Crystal	Space group	Case	Theory	Remark	Result
aluminium nitride	-	B<sub>Al</sub>-N<sub>i</sub>, charge 0, spin 1/2, about Cs symmetry, nucleus: Al with 4 N at 1.86 to 1.88 Å, 2.93 Å from the atom with the most spin	HSE06	-	e²qQ/h of ²⁷Al 5.55 MHz; quadrupolar asymmetry parameter η<sub>Q</sub> 0.04; spin density integrated over the atom's Voronoi cell 0.003 electrons; s-projected spin magnetization within the atom's PAW sphere -0.001 electrons; net p-electron spin within the atom's projector augmented-wave sphere -0.002 electrons; integrated d spin density inside the atomic PAW sphere 0.002 electrons
α-Al2O3	R-3c	C on Al's site next to Ga on Al's site, charge +3, spin 1, about C1 symmetry, nucleus: Al with 6 O at 1.83 to 2.00 Å, 3.26 Å from the atom with the most spin	r²SCAN on HSE06 geometries	the sign means little, as η is near 1	e²qQ/h of ²⁷Al -3.30 MHz